formula & symmetry & method & result \\
\hline
Bi$_8$TeSe$_3$S$_2$ & Pm & mBEEF & theoretical band gap 0.00 eV \\
Fe$_3$Pd$_4$ & R3 & MACE-MPA-0 (machine-learned potential) & K$_0$ 161 GPa \\